First-principles data

gaseous Rh(MeCp)2, name: bis(methylcyclopentadienyl)rhodium | G0W0@ωB97X-D3(BJ)//ωB97X-D3(BJ) (remark: not checked against measurements) | EB of occupied level 25 (numbered from the HOMO, degenerate levels grouped): 21.1 eV | EB of occupied level 26 (numbered from the HOMO, degenerate levels grouped): 22.3 eV | EB of occupied level 27 (numbered from the HOMO, degenerate levels grouped): 23.7 eV | EB of occupied level 28 (numbered from the HOMO, degenerate levels grouped): 26.7 eV
gaseous Ir(dmae)2, name: bis(2-dimethylaminoethoxo)iridium | G0W0@ωB97X-D3(BJ)//ωB97X-D3(BJ) (remark: not checked against measurements) | EB of occupied level 25 (numbered from the HOMO, degenerate levels grouped): 20.9 eV | EB of occupied level 26 (numbered from the HOMO, degenerate levels grouped): 23.1 eV | EB of occupied level 27 (numbered from the HOMO, degenerate levels grouped): 23.5 eV | EB of occupied level 28 (numbered from the HOMO, degenerate levels grouped): 28.6 eV | EB of occupied level 29 (numbered from the HOMO, degenerate levels grouped): 29.3 eV | EB of occupied level 30 (numbered from the HOMO, degenerate levels grouped): 29.5 eV
gaseous NbCl5(py), name: pentachloro(pyridine)niobium | G0W0@ωB97X-D3(BJ)//ωB97X-D3(BJ) (remark: not checked against measurements) | EB of occupied level 25 (numbered from the HOMO, degenerate levels grouped): 26.2 eV | EB of occupied level 26 (numbered from the HOMO, degenerate levels grouped): 30.2 eV
gaseous RhCp(thf), name: (cyclopentadienyl)(tetrahydrofuran)rhodium | G0W0@ωB97X-D3(BJ)//ωB97X-D3(BJ) (remark: not checked against measurements) | EB of occupied level 25 (numbered from the HOMO, degenerate levels grouped): 24.3 eV | EB of occupied level 26 (numbered from the HOMO, degenerate levels grouped): 25.2 eV | EB of occupied level 27 (numbered from the HOMO, degenerate levels grouped): 26.1 eV | EB of occupied level 28 (numbered from the HOMO, degenerate levels grouped): 32.6 eV
gaseous MoCpCl(CO)3, name: tricarbonylchloro(cyclopentadienyl)molybdenum | G0W0@ωB97X-D3(BJ)//ωB97X-D3(BJ) (remark: not checked against measurements) | EB of occupied level 25 (numbered from the HOMO, degenerate levels grouped): 34.7 eV
gaseous Cu(acac)(SMe2), name: (acetylacetonato)(dimethyl sulfide)copper | G0W0@ωB97X-D3(BJ)//ωB97X-D3(BJ) (remark: not checked against measurements) | EB of occupied level 25 (numbered from the HOMO, degenerate levels grouped): 21.9 eV | EB of occupied level 26 (numbered from the HOMO, degenerate levels grouped): 23.3 eV | EB of occupied level 27 (numbered from the HOMO, degenerate levels grouped): 23.5 eV | EB of occupied level 28 (numbered from the HOMO, degenerate levels grouped): 23.9 eV | EB of occupied level 29 (numbered from the HOMO, degenerate levels grouped): 25.8 eV | EB of occupied level 30 (numbered from the HOMO, degenerate levels grouped): 30.6 eV